NaTlAu2Te2 in P-3m1
functional: r2SCAN+rVV10
reflectance (450 nm): 41 %
reflectance (550 nm): 38 %
reflectance (633 nm): 34 %
reflectance (650 nm): 33 %

Zn16CuSc2 in R3m, no. 160
functional: r²SCAN
reflectance (450 nm): 59 %
reflectance (550 nm): 54 %
reflectance (633 nm): 54 %
reflectance (650 nm): 55 %

Cu2Ba in I41/amd, no. 141
functional: r²SCAN
reflectance (450 nm): 43 %
reflectance (550 nm): 55 %
reflectance (633 nm): 64 %
reflectance (650 nm): 64 %

CaIrZnGa in Amm2
functional: r²SCAN
reflectance (450 nm): 55 %
reflectance (550 nm): 60 %
reflectance (633 nm): 62 %
reflectance (650 nm): 62 %

InPd3Sr3 in Cmcm, no. 63
functional: r²SCAN
reflectance (450 nm): 40 %
reflectance (550 nm): 49 %
reflectance (633 nm): 55 %
reflectance (650 nm): 56 %

AlY2 in P63/mmc, no. 194
functional: r²SCAN
reflectance (450 nm): 43 %
reflectance (550 nm): 45 %
reflectance (633 nm): 50 %
reflectance (650 nm): 51 %

Al3Hf3C5 in P63/mmc, no. 194
functional: r²SCAN
reflectance (450 nm): 27 %
reflectance (550 nm): 26 %
reflectance (633 nm): 44 %
reflectance (650 nm): 47 %

RhMnAs in P-62m, no. 189
functional: r²SCAN
reflectance (450 nm): 49 %
reflectance (550 nm): 48 %
reflectance (633 nm): 47 %
reflectance (650 nm): 46 %

GaPtMg2Ba in I4mm, no. 107
functional: r²SCAN
reflectance (450 nm): 52 %
reflectance (550 nm): 58 %
reflectance (633 nm): 66 %
reflectance (650 nm): 68 %

InSb2Se in P21/m, no. 11
functional: r2SCAN+rVV10
reflectance (450 nm): 58 %
reflectance (550 nm): 54 %
reflectance (633 nm): 53 %
reflectance (650 nm): 53 %

Al3AuY4 in P4/mmm, no. 123
functional: r²SCAN
reflectance (450 nm): 55 %
reflectance (550 nm): 59 %
reflectance (633 nm): 60 %
reflectance (650 nm): 60 %

Ag3PdCa4 in Pmm2, no. 25
functional: r²SCAN
reflectance (450 nm): 59 %
reflectance (550 nm): 65 %
reflectance (633 nm): 68 %
reflectance (650 nm): 68 %

AuPt2B in R3m, no. 160
functional: r²SCAN
reflectance (450 nm): 47 %
reflectance (550 nm): 54 %
reflectance (633 nm): 57 %
reflectance (650 nm): 57 %

Bi4Zn3Ca2 in Cmce, no. 64
functional: r2SCAN+rVV10
reflectance (450 nm): 60 %
reflectance (550 nm): 61 %
reflectance (633 nm): 59 %
reflectance (650 nm): 59 %

AlCuHf in Imma, no. 74
functional: r²SCAN
reflectance (450 nm): 42 %
reflectance (550 nm): 54 %
reflectance (633 nm): 58 %
reflectance (650 nm): 60 %

ordered CaMg0.5Zn1.5Pt2 in P-4m2, no. 115
functional: r²SCAN
reflectance (450 nm): 52 %
reflectance (550 nm): 64 %
reflectance (633 nm): 64 %
reflectance (650 nm): 64 %